Computed values

compound & symmetry & case & functional & result \\
\hline
cubic HgS2 & Pa-3, No. 205 & - & PBE+D3(BJ) & atomic volume 22.2 A^3/atom \\
monoclinic HfWO5 & C2, No. 5 & +3.6% biaxial strain in (100), no Poisson relaxation & r2SCAN meta-GGA & energy difference ΔE with respect to the unstrained lattice 28.90 meV atom⁻¹; mean in-plane stress σ∥ (positive = tensile) 10.24 GPa \\